Computed values

crystal, system, theory, mean distance from Si to 2 O neighbours (for the defect's Si) [Å], bond length C-Si (at the defect) [Å]
monoclinic hafnia, "substitutional C impurity at the O site adjacent to a substitutional Si impurity at the Hf site, charge state -2, 4-fold coordinated O site, C1 symmetry", PBEsol at r2SCAN's lattice, 1.696, 1.843